1. La2NiLiSn4 [Amm2]: r2SCAN calculated band gap E_g 0.00 eV
2. Cs2TlCl5 [I4mm]: r2SCAN+D3(BJ) median energy of optical transitions 9.517 eV
3. CaPdAl2Ge [I4mm]: SevenNet-0 (machine-learned potential) Voigt–Reuss–Hill shear modulus 15.77 GPa, Young's modulus E in the Hill approximation 44.06 GPa, C11 81.73 GPa, C12 52.29 GPa, C13 72.32 GPa, C33 129.1 GPa
4. Ti6NiBi2 [P-62m]: PET-OMat-S (machine-learned potential) C44 58.88 GPa, Poisson's ratio (Hill) 0.313, aggregate compressional wave velocity V_P 4.644 km s⁻¹, shear sound speed (polycrystalline) 2.423 km s⁻¹, elastic Debye temperature θ_D 304.7 K
5. UB2C [R-3m]: MACE-MPA-0 (machine-learned potential) lowest zone-centre optic mode frequency (negative when imaginary) 83.38 1/cm
6. Pb2ZnSnTe4 [P4/mmm], at 1.5 GPa: r2SCAN lattice constant a 4.453 angstrom, length of lattice vector c 12.42 angstrom, ρ_calc 7.475 g/cm^3, mean nearest-neighbour distance 3.005 angstrom, min. Pb–1NN distance 3.038 angstrom, largest Pb–ligand distance in the first coordination shell 3.173 angstrom
7. Mn5Co6In [Cmmm]: SevenNet-l3i5 (machine-learned potential) enthalpy of formation 0.04 eV atom⁻¹
8. Sc4CoCu3 [Pmm2]: PBEsol density of states within about 0.2 eV of the Fermi energy 0.735 states/eV per atom
9. TiVO4 [I41md], -1% uniaxial strain along [100]: PBEsol calculated band gap E_g 0.00 eV
10. Fe3Al5 [P4/mmm]: PET-OMat-S (machine-learned potential) lowest zone-centre optic mode frequency (negative when imaginary) 131.9 1/cm
11. β-USi2 [P6/mmm], +2% biaxial strain in the (10-10) plane: PBEsol (remark: without LO-TO splitting) top zone-centre optical mode 479 1/cm
12. La2Pd2Sn [P4/mbm], on the lattice of U2Pd2Sn: r2SCAN density of states within about 0.2 eV of the Fermi energy 0.524 states/eV per atom
13. Li10Zn4O9 [P42/nmc], +1% biaxial strain in the (001) plane: r2SCAN electron effective mass 0.52 m_0
14. AgInSe2 [P42/m], +1% uniaxial strain along [100]: LAK calculated band gap E_g 2.63 eV; vs experiment: unstrained AgInSe2 (chalcopyrite, I-42d): band gap 1.24 eV (300 K)
15. Ga4Bi2SeS [I-4m2]: SevenNet-0 (machine-learned potential) (remark: without LO-TO splitting) top zone-centre optical mode 122 1/cm
16. LaCuF4 [P4/mmm]: PBEsol lowest zone-centre optic mode frequency (negative when imaginary) -96.92 1/cm